Q: What does DFT (PBEsol) give for the (001) surface of NpN (Fm3̄m, #225) (19.2 Å film)?
A: The net magnetic moment is 1.47 μB/atom.